Calculated properties

formula; symmetry; case; theory; remark; result
Bi6ZnO8(SO4)2 (100) surface; C2; top layer O, then O; DFT-r2SCAN; -; surface energy per unit area 0.49 J m-2
EuCu4Al8; I4/mmm; (100) surface, ending in Al over Al and 4 Cu; DFT-r2SCAN; -; work function Φ 4.41 eV
SrCaCrF7 (100) surface; Pnma; top layer F, then CaF4, from the bulk band edges; DFT-HSE06; -; E_vac − E_CBM 2.63 eV
half-Heusler DyPtSb; -; Sb vacancy; r2SCAN with HSE06 band edges; further charges may be stable; "ZPL (e⁻ capture at q = +1) 0.62 eV; relaxation energy for electron capture in charge state +1 0.05 eV; luminescence band maximum for radiative capture of an electron by the defect with charge +1 0.57 eV; free-to-bound emission linewidth at 300 K (electron capture in charge state +1) 0.12 eV"